Calculated properties

La2I3Br3 (P3), neutral Br-on-I antisite, 24-atom cell / HSE06 / calculated max. energy gap near E$_F$ 3.734 eV / calculated ε(lowest unoccupied) − ε(highest occupied) 3.734 eV
beta-cobalt metal (110), thickness t = 4.9 Å / PBEsol / net spin moment 1.7 μB/atom
tetragonal gallium(III) antimonide (100) (I$\bar{4}$m2), thickness t = 5.4 Å / PBEsol (remark: doubtful) / D(E) averaged from about 0.2 eV below to about 0.2 eV above E$_F$ 0.357 states/eV per atom
orthorhombic TaW intermetallic (Cmmm), (100) face, thickness t = 11.1 Å / LDA / work function Φ 4.3 eV